DFT results

| crystal | space group | system | measured | theory | remark | result |
|---|---|---|---|---|---|---|
| rhombohedral In2SeS | R3m, #160 | - | - | GGA-PBEsol | - | lattice constant a 3.885 Å; lattice constant c 22.18 Å; density 5.852 g/cm³; mean distance to the nearest neighbour 2.789 Å |
| trigonal InGa5As6 | P31m, #157 | -3% [11-20] uniaxial strain | - | HSE | - | lattice constant a 7.029 Å; lattice constant c 6.703 Å; density 5.398 g/cm³; mean distance to the nearest neighbour 2.447 Å; shortest distance from As to its first shell of neighbours 2.416 Å; longest distance from As to its first shell of neighbours 2.627 Å |
| tetragonal In2Al3P5 | I-4m2, #119 | under 3 GPa | - | GGA-PBEsol | - | lattice constant a 3.935 Å; lattice constant c 27.81 Å; density 3.590 g/cm³; mean distance to the nearest neighbour 2.394 Å |
| trigonal Ta2TiSi2C5 | P3m1, #156 | -3% (11-20) biaxial strain | - | r²SCAN | - | lattice constant a 3.189 Å; lattice constant c 13.21 Å; density 7.301 g/cm³; mean distance to the nearest neighbour 1.943 Å; shortest distance from Ti to its first shell of neighbours 1.956 Å; longest distance from Ti to its first shell of neighbours 2.058 Å |
| monoclinic K3Mg2BiO6 | C2/m, #12 | - | - | HSE | - | lattice constant a 5.561 Å; lattice constant b 9.644 Å; lattice constant c 6.367 Å; density 4.785 g/cm³; mean distance to the nearest neighbour 2.266 Å; β of the conventional cell 106.8 ° |
| La2Au2Zn4InGa | C222 | - | - | GGA-PBEsol | doubtful: the k-mesh, or the interpolation on it, may be too coarse | lattice constant a 6.127 Å; lattice constant c 6.146 Å |
| tetragonal LaYV2O8 | I-4m2, #119 | - | - | r²SCAN | - | lattice constant a 7.303 Å; lattice constant c 6.412 Å; density 4.445 g/cm³; mean distance to the nearest neighbour 1.823 Å; shortest distance from La to its first shell of neighbours 2.415 Å; longest distance from La to its first shell of neighbours 2.540 Å |
| monoclinic RhCuTe4 | P2/m, #10 | -0.8% [100] uniaxial strain | - | r²SCAN | - | lattice constant a 5.368 Å; lattice constant b 3.979 Å; lattice constant c 7.203 Å; density 7.306 g/cm³; mean distance to the nearest neighbour 2.623 Å; shortest distance from Cu to its first shell of neighbours 2.582 Å |
| orthorhombic CaO2 | Cmcm, #63 | - | CaO2 (I4/mmm): density = 3.23 g/cm³ | HSE | - | lattice constant a 4.605 Å; lattice constant b 8.132 Å; lattice constant c 4.584 Å; density 2.789 g/cm³; mean distance to the nearest neighbour 1.781 Å; shortest distance from Ca to its first shell of neighbours 2.376 Å |
| Mg2HfTiN4 | P2/m | - | - | HSE | - | lattice constant a 5.342 Å; lattice constant b 3.090 Å; lattice constant c 5.343 Å; density 6.609 g/cm³; mean distance to the nearest neighbour 2.142 Å; β of the conventional cell 109.4 ° |
| bcc Mo | - | +1.6% (111) biaxial strain | unstrained Mo (Im-3m): density = 10220 kg/m³ (>99% pure); unstrained Mo (bcc, Im-3m): a = 3.15 Å (298 K) | r²SCAN | - | lattice constant a 3.169 Å; density 10.02 g/cm³; mean distance to the nearest neighbour 2.689 Å; shortest distance from Mo to its first shell of neighbours 2.689 Å; longest distance from Mo to its first shell of neighbours 2.762 Å; strain normal to the (111) plane -1.410 % |
| NaLiSeO4 | I-4 | - | - | HSE | - | lattice constant a 5.240 Å; lattice constant c 7.669 Å; density 2.727 g/cm³; mean distance to the nearest neighbour 1.791 Å |
| trigonal Ca3N2 | P-3m1, #164 | - | Ca3N2 (Ia-3): density = 2.63 g/cm³ (given as specific gravity) | HSE | - | lattice constant a 3.872 Å; lattice constant c 6.638 Å; density 2.857 g/cm³; mean distance to the nearest neighbour 2.414 Å; shortest distance from Ca to its first shell of neighbours 2.334 Å; longest distance from Ca to its first shell of neighbours 2.733 Å |
| monoclinic LiAs3O8 | C2/m, #12 | - | - | r²SCAN | - | lattice constant a 7.928 Å |
| orthorhombic InB4N5 | Imm2, #44 | under 3 GPa | - | r²SCAN | - | lattice constant a 2.698 Å; lattice constant b 14.01 Å; lattice constant c 3.862 Å; density 5.191 g/cm³; mean distance to the nearest neighbour 1.621 Å; shortest distance from In to its first shell of neighbours 2.047 Å |
| tetragonal Ag4Au2TaNbS8 | P-4m2, #115 | -3% (001) biaxial strain | - | HSE | - | lattice constant a 8.453 Å; lattice constant c 5.971 Å; density 5.277 g/cm³; mean distance to the nearest neighbour 2.398 Å; shortest distance from S to its first shell of neighbours 2.328 Å; longest distance from S to its first shell of neighbours 2.526 Å |